Computed values

## Si dangling bond back-bonded to three O atoms near the SiO₂/Si(001) interface, 3.1 Å into the amorphous SiO2 from interface 1, total charge 0, reaction: Si• + H2O → Si-OH + H
LC-ωPBE results
remark: one path at one site in one model; the bonds that change differ from those named; the released atom ends up bonded, not free; not checked against measurements
apparent reaction barrier measured from the isolated neutral dangling bond and gaseous H₂O: 0.35 eV
relative energy of the final state (zero: separated neutral dangling bond and H₂O gas molecule): -1.47 eV

## Si3≡Si• dangling bond near the HfO₂/Si(001) interface, 0.7 Å into the Si from interface 2, the lower (001) face of Si against HfO2, total charge 0, reaction: Si• + H2O → Si-OH + H
r2SCAN+rVV10 results
remark: one path at one site in one model; the bonds that change differ from those named; the released atom ends up bonded, not free; only one step of a longer route, starting from an intermediate; not checked against measurements
apparent reaction barrier measured from the isolated neutral dangling bond and gaseous H₂O: -0.87 eV
relative energy of the final state (zero: separated neutral dangling bond and H₂O gas molecule): -2.54 eV